DFT results

r2SCAN gives monoclinic Ag2Zn7Ga2 (space group C2/m) a mean atomic volume of 15.9 A^3/atom.
r2SCAN+rVV10 gives tetragonal VRuBi (space group P4/nmm) a V 3d contribution to N(EF) in states per eV per V atom of 0.68, a Ru 4d contribution to N(EF) in states per eV per Ru atom of 0.64, a Bi 6s contribution to N(EF) in states per eV per Bi atom of 0.054 and a Bi 6p contribution to N(EF) in states per eV per Bi atom of 0.29.
r2SCAN gives cubic Na6(SO4)2IF (space group Fm-3m) a ⟨q_Bader⟩(Na) of 0.89 e, a ⟨q_Bader⟩(S) of 4.06 e, a ⟨q_Bader⟩(I) of -0.79 e, a ⟨q_Bader⟩(O) of -1.47 e and a ⟨q_Bader⟩(F) of -0.87 e.
r2SCAN+rVV10 predicts that tetragonal InPTe4 (space group P-42c) has a conduction-band effective mass parallel to the ab plane of 0.58 m_e and an electron effective mass along the c axis of 0.42 m_e.